DFT results

According to r²SCAN, YbRh6As4 (P-6m2) has a pressure coefficient of the highest-frequency mode of 3.0 cm-1/GPa, a Grüneisen parameter of the highest-frequency mode of 2.10, a lowest Grüneisen parameter among modes from 50 cm-1 upward of 1.3 and a bulk modulus B of 190 GPa.

According to r²SCAN, CsCl-type RhZn has a pressure coefficient of the highest-frequency mode of 2.6 cm-1/GPa, a Grüneisen parameter of the highest-frequency mode of 2.23, a lowest Grüneisen parameter among modes from 50 cm-1 upward of 2.23 and a bulk modulus B of 195 GPa.